{"formula": "cubic yttrium(III) oxide", "sg": "Ia-3, No. 206", "case": "native oxygen interstitial neighboring a hafnium-for-yttrium substitution (O_i–Hf_Y), charge 0, spin 1/2, on the Y site with 6 O at a mean 2.28 Å, about C1 symmetry, nucleus: Y with 7 O at 2.23 to 2.52 Å, 2.52 Å from the atom with the most spin", "xc": "r2SCAN on HSE06 geometries", "remark": "this charge is never the stable one; the isotropic part lacks core polarization", "isotropic ⁸⁹Y hyperfine coupling a [MHz]": 0.32, "axial ⁸⁹Y hyperfine coupling b (A∥ = a + 2b) [MHz]": -1.42}